Calculated properties

zinc-blende Ge$_{0.5}$Si$_{0.5}$ [F-43m, No. 216], iron interstitial / r²SCAN / iron Bader net charge at a total defect charge of +1 0.40 e / iron Bader net charge at a total defect charge of 0 0.22 e
H-terminated Si(100)-(2×1) (one H per dimer atom), surface Si atom (bonded to 3 Si, and to Si of the adsorbate; level with the adsorbate-free surface's top heavy atom) beside the adsorbed product of the step Si-H* + Si(nPr)Cl3 → Si-Si(nPr)Cl2* + HCl, surface concentration Γ = 0.85 nm⁻² / HSE06 ΔSCF on r2SCAN+rVV10 geometries (remark: its lab check passed, but had no case like this; the product may have lower forms) / silicon 2p3/2 ionisation energy referred to the adsorbate-free surface's vacuum level after calibration against a single measured line 104.07 eV / Si 2p3/2 BE shift from the substrate signal 0.16 eV
4H-SiC [P63mc], P on Si's site next to a vacancy of Si, 4H polytype, charge 0, spin 3/2, on the hexagonal site of Si and the quasi-cubic site of Si, about Cs symmetry, nucleus: C with 1 P at 1.75 Å and 2 Si at 1.86 Å, 3.4 Å from the atom with the most spin / r2SCAN on HSE06 geometries / net unpaired spin inside the atomic Voronoi polyhedron 0.394 electrons
a-InGaZnO$_4$ (cooling rate 270 K/ps), O atom (bonded to 2 In and 1 Ga at 1.92 to 2.13 Å), pristine structure from quench run 7 / HSE06 on r2SCAN geometries (remark: such values missed their lab check; a learned potential made the glass) / ¹⁷O quadrupolar coupling constant C_Q 5.84 MHz
a free-standing (100) film of 9 cation layers cut from rock salt (Fm-3m) MgO, bare / r2SCAN on r2SCAN+rVV10 geometries (remark: not checked against measurements) / specific surface energy (mean of both faces) 1.1 J m⁻² / energy relative to the bulk rock salt (Fm-3m) phase 133.3 meV per cation / unsigned vacuum potential jump ΔV$_{vac}$ between opposite faces 0.00 eV
Rh [Fm-3m, No. 225], unsupported (110) film with a thickness of 0.67 nm, made, 5 atomic planes, ordered array of 9.8 F adatoms per nm² on the upper surface / PBEsol on rescaled r2SCAN geometries (remark: not checked against measurements) / adsorption energy per F atom relative to ½ F$_2$ (negative = bound, no ZPE) -2.60 eV
Ni/Si-terminated NiSi(111) with N in a subsurface interstitial position, axes b < a < c, 1.3 N atoms/nm², most stable site 2.15 to 4.3 Å deep / rev-vdW-DF2 (remark: this method missed its lab check on pure metals) / ΔE$_{abs}$ for NH$_3$(g) → N(abs) + 3/2 H$_2$(g) (negative if exothermic) 1.97 eV / energy relative to the N adatom 1.84 eV
α-cristobalite SiO$_2$(101) (4.9 single silanols per nm²) with adsorbed CCl$_4$, non-dissociative adsorption, θ = 0.61 nm⁻² / rev-vdW-DF2//r2SCAN+rVV10 (remark: the same calculation in r2SCAN+rVV10 missed its lab check) / binding energy to the surface (negative if bound) -0.34 eV
initially bare In$_2$O$_3$(111) slab in the bixbyite structure with 10.1 O/nm² removed and 2 F added in place of each, periodic surface cell, 1.78 nm² in area / HSE06//r2SCAN+rVV10 (remark: a rebuilt layer, which a real surface needn't reach) / change in vacuum level on surface modification, aligned to the potential in the slab interior 1.41 eV
W(C$_2$H$_5$)F$_4$* → WF$_4$* + C$_2$H$_5$* on W(110) / RPBE//rev-vdW-DF2 (remark: this method puts whole depositions too far uphill) / surface reaction energy ΔE, each adsorbate in its own cell -0.69 eV
a-InGaZnO (In:Ga:Zn = 4:2:3), Ga atom (bonded to 4 O; 3.83 Å from the defect) at an O vacancy holding one H (charge +1; as H on metal; the missing O was bonded to 2 In and 2 Ga; nearest metals Ga at 1.8 Å, Ga at 2.1 Å, In at 2.5 Å, In at 2.5 Å and Zn at 3.2 Å) / r²SCAN (remark: not checked against measurements; a learned potential made the glass; without the cell's charged background, about 0.2 eV higher per unit of positive charge; with the core hole its sign may differ) / Ga 1s binding energy shift without final-state effects, relative to the Ga average in the defect-free film 0.03 eV / initial-state contribution to the Ga 1s binding energy shift, referenced to the same atom with no defect present 0.24 eV
the gas-phase ion-pair formation e⁻ + PbBr2 → PbBr⁺ + Br⁻ + e⁻ / CCSD(T)//ωB97X-D3(BJ) (remark: not checked against measurements) / thermochemical reaction threshold ΔE(0 K) 6.90 eV
a-In-Ga-Zn-O (In:Ga:Zn = 2:1:3) containing an H_i defect / HISS (remark: a learned potential made the glass; not checked against measurements) / site-to-site standard deviation of the charge transition level ε(+1/-1) with the -1 state restricted to the hydride 0.19 eV
the gas-phase reaction LaCp2(NEtMe) → LaCp2 + NEtMe / PBE0-D3(BJ) (remark: not checked against measurements) / bond dissociation enthalpy at 298 K 319.4 kJ/mol / ΔS$_{rxn}$ at 298 K and 1 bar 175 J/(mol K)
an isolated pair of neutral Nb and Hg atoms, lowest electronic state found, classical scattering by the repulsive part of the potential, by centre-of-mass energy / scalar-relativistic LDA (remark: not checked against measurements) / momentum-transport cross section for collisions at 100 eV 5.37 Å² / momentum-transport cross section for collisions at 300 eV 3.48 Å² / momentum-transport cross section for collisions at 1000 eV 2.03 Å² / momentum-transport cross section for collisions at 3000 eV 1.13 Å²
ordered PbZr$_{0.5}$Ti$_{0.5}$O$_3$ [R3m, No. 160], copper atom occupying a lead lattice site, site 3a, first coordination shell 9 × O, average site–O distance 2.77 Å / r2SCAN with HSE06 band edges (remark: a charge may not be stable; less sure for a partly filled d or f shell; a lower state may be missing; the carriers may be the host's own; the host's gap is unsure; this method missed its lab check) / (3-/-) CTL above the VBM 3.69 eV / (3-/-) CTL below the CBM 0.19 eV